Calculated properties

We ran DFT-HSE06 on monoclinic In₇BSe₂₀ (Cm) and found that its calculated Eg (with SOC) is 1.78 eV.

We ran r2SCANh on monoclinic Bi₇LaSi₈O₂₈ (C2) and found that its calculated Eg (with SOC) is 3.20 eV, its ρ is 6.18 g/cm3 and its E_hull (compound itself excluded from the hull) is 58 meV atom⁻¹.

When triclinic Al₈In₃LaSb₁₂ (P1) is calculated with HSEsol, the calculated Eg (with SOC) is 0.83 eV, the ρ is 4.92 g/cm3 and the E_hull (compound itself excluded from the hull) is 85 meV atom⁻¹.

We ran DFT-HSE06 on triclinic Ga₈GeSi₇O₂₈ (P1) and found that its calculated Eg (with SOC) is 5.62 eV.

When Ba5PbTa36O96 (C2) is calculated with DFT-HSE06, the calculated Eg (with SOC) is 3.80 eV.

When NaAg23(PO4)8 (I-4) is calculated with r2SCANh, the calculated Eg (with SOC) is 1.52 eV, the ρ is 6.24 g/cm3 and the E_hull (compound itself excluded from the hull) is 6 meV atom⁻¹.

When Hf24SnSi7O64 (P-42m) is calculated with DFT-HSE06, the calculated Eg (with SOC) is 6.16 eV.

We ran r2SCAN's bands with HSE06's correction to the gap (with spin-orbit coupling) on orthorhombic GeSeS (I2₁2₁2₁) (temperature: 300, carriers: holes, doping: 19) and found that its calculated Eg (with SOC) is 2.68 eV.

When triclinic InBi₆Y₁₇O₃₆ (P1) is calculated with HSEsol, the calculated Eg (with SOC) is 3.30 eV, the ρ is 6.37 g/cm3 and the E_hull (compound itself excluded from the hull) is 103 meV atom⁻¹.

When triclinic SrCa₁₁O₁₂F₁₂ (P1) is calculated with DFT-HSE06, the calculated Eg (with SOC) is 5.74 eV.

When tetragonal SnZn₂CdMg₂₈O₃₂ (I4/mmm) is calculated with r2SCANh, the calculated Eg (with SOC) is 2.42 eV, the ρ is 4.16 g/cm3 and the E_hull (compound itself excluded from the hull) is 95 meV atom⁻¹.

When triclinic W₂Ca₂SrBa₃O₁₂ (P1) is calculated with DFT-HSE06, the calculated Eg (with SOC) is 4.41 eV.

When triclinic Cd₁₅Mg₈GeS₂₄ (P1) is calculated with r2SCANh, the calculated Eg (with SOC) is 1.87 eV, the ρ is 3.86 g/cm3 and the E_hull (compound itself excluded from the hull) is 34 meV atom⁻¹.

We ran DFT-HSE06 on monoclinic Hf₁₂ZnCa₇O₃₂ (Cm) and found that its calculated Eg (with SOC) is 5.61 eV.

When tetragonal Zn₄Hg₄Mg₇GeS₁₆ (I-4) is calculated with r2SCANh, the calculated Eg (with SOC) is 1.21 eV, the ρ is 4.14 g/cm3 and the E_hull (compound itself excluded from the hull) is 76 meV atom⁻¹.

When Bi8Ga16TeS31 (P1) is calculated with r2SCANh, the calculated Eg (with SOC) is 2.35 eV, the ρ is 4.60 g/cm3 and the E_hull (compound itself excluded from the hull) is 6 meV atom⁻¹.

When CaMg15Te8S8 (C2) is calculated with HSEsol, the calculated Eg (with SOC) is 3.16 eV, the ρ is 3.17 g/cm3 and the E_hull (compound itself excluded from the hull) is 82 meV atom⁻¹.

We ran DFT-HSE06 on In12NbSb3O28 (C2/m) and found that its calculated Eg (with SOC) is 2.51 eV, its ρ is 7.11 g/cm3 and its E_hull (compound itself excluded from the hull) is 83 meV atom⁻¹.

We ran r2SCANh on orthorhombic Mo₇Sc₁₆TeO₄₈ (Fmmm) and found that its calculated Eg (with SOC) is 2.97 eV, its ρ is 4.54 g/cm3 and its E_hull (compound itself excluded from the hull) is 56 meV atom⁻¹.

When Ni8Sn7V(BO3)16 (R-3) is calculated with r2SCAN+U, the calculated Eg (with SOC) is 1.39 eV.

We ran DFT-HSE06 on tetragonal Sn₁₅ZrSr₁₆O₄₈ (I4/m) and found that its calculated Eg (with SOC) is 3.80 eV, its ρ is 6.34 g/cm3 and its E_hull (compound itself excluded from the hull) is 7 meV atom⁻¹.

When cubic Mg₂₇TeSe₂₆ (Fm-3m) is calculated with r2SCANh, the calculated Eg (with SOC) is 2.68 eV, the ρ is 4.23 g/cm3 and the E_hull (compound itself excluded from the hull) is 19 meV atom⁻¹.

We ran r2SCANh on triclinic Al₇Ga₈InAs₈P₈ (P1) and found that its calculated Eg (with SOC) is 1.97 eV, its ρ is 4.07 g/cm3 and its E_hull (compound itself excluded from the hull) is 39 meV atom⁻¹.

We ran r2SCANh on monoclinic GaB₁₅As₈P₈ (C2) and found that its calculated Eg (with SOC) is 1.58 eV, its ρ is 4.29 g/cm3 and its E_hull (compound itself excluded from the hull) is 78 meV atom⁻¹.

When rhombohedral Al₅₃BiN₅₄ (R3) is calculated with DFT-HSE06, the calculated Eg (with SOC) is 2.65 eV.

When monoclinic Ni₃Y₈CaF₃₂ (C2/m) is calculated with r2SCAN+U, the calculated Eg (with SOC) is 5.07 eV.

When monoclinic Ti₇Pb₁₆GeO₃₂ (Cm) is calculated with r2SCANh, the calculated Eg (with SOC) is 3.43 eV, the ρ is 7.07 g/cm3 and the E_hull (compound itself excluded from the hull) is 102 meV atom⁻¹.

When Mg18Zn18TeSe17S18 (P3m1) is calculated with r2SCANh, the calculated Eg (with SOC) is 2.90 eV, the ρ is 3.69 g/cm3 and the E_hull (compound itself excluded from the hull) is 26 meV atom⁻¹.

When orthorhombic Sn₁₅HfO₃₂ (Fmmm) is calculated with r2SCANh, the calculated Eg (with SOC) is 3.00 eV, the ρ is 7.13 g/cm3 and the E_hull (compound itself excluded from the hull) is 7 meV atom⁻¹.

When tetragonal Al₂₇TlCu₈As₁₈Se₁₈ (P-4m2) is calculated with r2SCANh, the calculated Eg (with SOC) is 1.42 eV, the ρ is 4.29 g/cm3 and the E_hull (compound itself excluded from the hull) is 40 meV atom⁻¹.

When monoclinic Al₃₁LuSb₁₆P₁₆ (C2) is calculated with HSEsol, the calculated Eg (with SOC) is 1.64 eV, the ρ is 3.69 g/cm3 and the E_hull (compound itself excluded from the hull) is 63 meV atom⁻¹.

We ran HSEsol on tetragonal Al₃₂Si₁₆Te₁₅S (P-4) and found that its calculated Eg (with SOC) is 1.35 eV, its ρ is 3.31 g/cm3 and its E_hull (compound itself excluded from the hull) is 50 meV atom⁻¹.